With HSEsol, we obtain for Al7Se10 (R32) a computed lowest direct bandgap of 2.98 eV, a mass per unit volume of 3.80 g cm⁻³ and a formation energy with respect to competing phases of 20 meV per atom. Calculations on hexagonal CsZnAs (P-6m2, hexagonal) with r2SCAN+rVV10 yield a volume of 30 Å³ per atom. With HSEsol, we obtain for hexagonal BaZnOTe (P6_3mc, hexagonal) a computed E_gap of 3.0 eV. With DFT (r2SCAN), we obtain for tetragonal YBe2Si2 (I4/mmm, tetragonal) a shear modulus of elasticity of 21.5 GPa and a Young's modulus E of 60 GPa. With DFT (r2SCAN), we obtain for NpRu2Si (Fm-3m) a volume of 16 Å³ per atom. Calculations on orthorhombic calcium hafnium oxide (Pnma, orthorhombic) (gap: HSE06, wavelength: 589, thickness: 500) with r2SCAN+rVV10 with independent particles and HSE06's gap yield an IPA optical dielectric constant of 3.84. Calculations on orthorhombic Ca2BeP2 (Pbcm, orthorhombic) with hybrid DFT (HSE06) yield a computed E_gap of 1.2 eV. With r2SCAN+rVV10, we obtain for tetragonal rubidium tetrachlorocuprate(II) (I4/mmm, tetragonal) a computed E_gap of 0.0 eV. Calculations on Sr4FeBe(CN)4 (C2/m) with DFT (r2SCAN) yield an E_f of -0.5 eV per atom. Calculations on (NH4)2S4 (I-42d) with r2SCAN+rVV10 yield a net magnetic moment μ of 0.0 μB/atom. With DFT (PBE), we obtain for rhombohedral BaTi6S8 (R-3, rhombohedral) a net magnetic moment μ of 0.2 μB/atom. With HSEsol, we obtain for hexagonal TlTaSe3 (P6_3mc, hexagonal) a mass per unit volume of 7.77 g cm⁻³. With DFT (PBEsol), we obtain for tetragonal Ti5VSb2 (P-4m2, tetragonal) a mass per unit volume of 6.67 g cm⁻³ and a total DOS at the Fermi energy of 1.74 per eV per atom. With DFT (r2SCAN), we obtain for monoclinic Sr6Y2Al4O15 (C2, monoclinic) a net magnetic moment μ of 0.0 μB/atom. Calculations on CuBS2 (I-42d) with r2SCAN+rVV10 yield a volume of 14 Å³ per atom. With PBE0, we obtain for half-Heusler NbCoGe a volume of 15 Å³ per atom.